Computed values

* SnB2TiS6 (space group R-3), +0.5% biaxial strain in the (0001) plane: PET-OMat-S (machine-learned potential) energy relative to the unstrained cell 0.307 meV/atom, mean in-plane stress, positive in tension 0.505 GPa
* LiScC (space group F$\bar{4}$3m), -2% uniaxial strain along [111]: r2SCAN energy relative to the unstrained cell 2.175 meV/atom, uniaxial stress, positive in tension -2.672 GPa